Calculated properties

We ran r2SCAN+rVV10 on the monoclinic ScAl3N4 (010) [wurtzite (11-20)]/tetragonal BaO2 (110) interface and found that its work of separation is 1.19 J m⁻², its smallest cross-interface atomic separation is 1.85 Å and its interfacial dipole is 2.60 eV.